First-principles data

## KIn2P2 (P2/m, no. 10)
DFT-r2SCAN results
theoretical density: 3.86 g/cm³
ΔE vs. competing phases: 86 meV/atom
E_coh: 2.87 eV atom⁻¹

## LiVPO4 (Pnma, no. 62)
r²SCAN+U results
maximum local magnetic moment: 2.28 μ_B
volume magnetization μ_0M: 0.00 T
E(lowest non-FM order) − E(FM): -4 meV per magnetic atom

## TaNbW (I4mm)
r²SCAN, for the best-conducting or the mean polarisation results
lowest plasmon energy ħω_p (highest-conductivity or averaged polarization): 14.53 eV

## SrAuSn3 (P4/nmm, no. 129)
DFT-PBEsol results
theoretical density: 7.74 g/cm³
N(E_F): 0.31 per eV per atom